Simulation summary

| Formula | Symmetry | System | Method | Remark | Result |
|---|---|---|---|---|---|
| Ca5Zn4Ga | P4/mmm | (110) slab, slab thickness = 10.2 Å | DFT-HSE06 | doubtful: it includes the strain energy of another functional's geometry | surface formation energy 0.67 J/m² |
| Rb2PdP2 | Cmcm | (100) slab, slab thickness = 6.5 Å | DFT-PBEsol | - | surface formation energy 0.21 J/m² |
| ScZrGa4 | Imm2 | Ta incorporated on the Sc sublattice (Ta_Sc), 25% Ta doping | DFT-HSE06 | - | near-Fermi-level density of states (DOS, window half-width ≈ 0.4 eV) 0.237 states/eV per atom |
| Cu3Sn | P63/mmc | Pd substituting for Cu, 1 in 18 | DFT-r2SCAN | - | near-Fermi-level density of states (DOS, window half-width ≈ 0.4 eV) 0.271 states/eV per atom |
| NdRu4Sb12 | Im-3 | - | HSEsol | - | near-Fermi-level density of states (DOS, window half-width ≈ 0.4 eV) 0.372 states/eV per atom; DOS spin polarization near E_F 1.78 %; largest local magnetic moment (spin contribution) 3.158 μ_B |
| YFe4As2 | P42/mnm | (100) slab, slab thickness = 3.6 Å | DFT-r2SCAN | doubtful | work function φ 4.39 eV |
| Ta2Rh3 | Fdd2 | (010) slab, slab thickness = 13.1 Å | DFT-r2SCAN | - | work function φ 4.46 eV |
| CdMn2Br6 | C2/m | two-dimensional structure, 1 ML | DFT-HSE06 | - | electron affinity χ 3.16 eV |
| Pt3Pd3Ge2Si | P-6 | - | r2SCAN+SOC | - | ΔH_f -0.55 eV/atom |
| CsPO2H2 | Pnma | Sb incorporated on the P sublattice (Sb_P), 1/8 substitution | DFT-r2SCAN | - | theoretical maximum bandgap in the neighbourhood of the Fermi energy 4.927 eV; theoretical gap between the highest occupied and lowest unoccupied levels 4.927 eV |
| NiAs-type TiSe | - | Zn incorporated on the Ti sublattice (Zn_Ti), 1/18 substitution | rev-vdW-DF2 | doubtful: it includes the strain energy of another functional's geometry | substitutional energy 2.35 eV |
| Nb3W3Mo2 | R-3m | - | MS0 | - | near-Fermi-level density of states (DOS, window half-width ≈ 0.4 eV) 0.534 states/eV per atom |
| YCu2BiO2Se2 | P4mm | P incorporated on the Se sublattice (P_Se) (site 1 of 2), 1/8 substitution | MACE-MPA-0+D3(BJ) (machine-learned potential) | - | substitutional energy 0.83 eV |
| α-WO3 | P4/nmm | Pt incorporated on the W sublattice (Pt_W), 1/8 substitution | DFT-r2SCAN | - | substitutional energy 9.93 eV |
| Y3CuAl3Ge2 | P31m | neutral Y vacancy defect (Vac_Y), 27 atoms/cell | vdW-DF-cx | - | near-Fermi-level density of states (DOS, window half-width ≈ 0.4 eV) 0.423 states/eV per atom |
| KHBr2 | P63/mmc | (11-20) slab, slab thickness = 12.8 Å | vdW-DF-cx | doubtful: it includes the strain energy of another functional's geometry | surface formation energy 0.17 J/m² |
| wolframite-type MgMoO4 | - | (001) slab, slab thickness = 9.8 Å | TM | - | electron affinity χ 4.59 eV |
| Ni8Sb | I4/mmm | - | DFT-r2SCAN | - | near-Fermi-level density of states (DOS, window half-width ≈ 0.2 eV) 1.084 states/eV per atom; DOS spin polarization near E_F -61.40 %; largest local magnetic moment (spin contribution) 0.564 μ_B |
| Sn2Te3 | R-3m | Se incorporated on the Te sublattice (Se_Te) (3-fold site), 1/21 substitution | r2SCAN+rVV10 | - | substitutional energy -0.25 eV |
| PdAl | P213 | (110) slab, slab thickness = 13.7 Å | DFT (LDA) | - | work function φ 4.75 eV |
| half-Heusler TiNiGe | F-43m | - | MS-PBEl | - | V/N 14.8 Å³ per atom |
| Zr3Au | P4/mmm | (110) slab, slab thickness = 6.8 Å | HISS+SOC | - | near-Fermi-level density of states (DOS, window half-width ≈ 0.2 eV) 0.835 states/eV per atom |
| ScCu6Si2 | P4/mmm | neutral O in an interstitial position (O_i), 36 atoms/cell | DFT-r2SCAN | - | near-Fermi-level density of states (DOS, window half-width ≈ 0.4 eV) 0.316 states/eV per atom |
| AgMnInTe3 | P1 | neutral Ag vacancy defect (Vac_Ag), 36 atoms/cell | DFT-r2SCAN | doubtful | net spin magnetization integrated over the cell 0.056 μ_B; largest local magnetic moment (spin contribution) 4.486 μ_B |
| Ca2InBi5 | I4/mmm | neutral Ca antisite on the In site (Ca_In), 32-atom cell, chemical potentials of the pure elements | DFT-HSE06 | doubtful: it includes the strain energy of another functional's geometry | ΔE_f -1.22 eV |
| TiV2Cr | P4/mmm | (110) slab, slab thickness = 8.3 Å | DFT-r2SCAN | - | average nearest-neighbour interatomic distance 2.429 Å; distance between the top and bottom atomic planes of the slab 6.133 Å; minimum atomic pair distance r_min 2.328 Å |
| MgSn2 | C2/m | - | DFT-r2SCAN | - | near-Fermi-level density of states (DOS, window half-width ≈ 0.2 eV) 0.408 states/eV per atom |
| SrAu2In | P63/mmc | - | MACE-MPA-0 (machine-learned potential) | - | bulk modulus 45 GPa |
| Pb3Sn2HgTe6 | Pm | - | DFT-r2SCAN | - | b lattice parameter 4.514 Å |
| Cu2SbTe3 | Cc | (010) slab, slab thickness = 14.7 Å | DFT-PBEsol | - | work function φ 4.77 eV |
| HfVS2Te2 | P2/m | - | r2SCAN+D3(BJ) | - | near-Fermi-level density of states (DOS, window half-width ≈ 0.4 eV) 0.452 states/eV per atom; DOS spin polarization near E_F 62.13 %; largest local magnetic moment (spin contribution) 1.504 μ_B |
| CdAlSbS | R3m | (11-20) slab, slab thickness = 4.3 Å | DFT-PBEsol | - | electron affinity χ 3.37 eV |